orthorhombic InAl₂N₃ (Cmc2₁)
functional: HSE06 hybrid DFT
calculated E_g (direct): 3.54 eV

cubic Li₂Ca (Fd3̄m)
functional: r2SCAN meta-GGA
G: 7 GPa
modulus of elasticity in tension: 19 GPa

orthorhombic MnAm₂N₃ (Immm)
functional: r2SCAN meta-GGA
maximum local magnetic moment: 5.31 μ_B
saturation magnetization: 1.17 T
modulus of the electron spin polarization P(E_F): 99 %
energy of the lowest non-ferromagnetic order relative to the ferromagnetic state: -20 meV per magnetic atom

trigonal Ti₃MoGa₂ (P3̄m1), slab: large
functional: RPBE
remark: −1.41 eV and −1.85 eV on other faces
ΔE_OH* (RPBE): -2.027 eV